Compound	Symmetry	Theory	Remark	Mixing energy relative to Zr2VTe6 and Hf2VTe6 in the C2/m structure [meV/atom]
HfZrVTe6	Cm	HSE06+D3(BJ)	doubtful: it includes the strain energy of another functional's geometry	0.168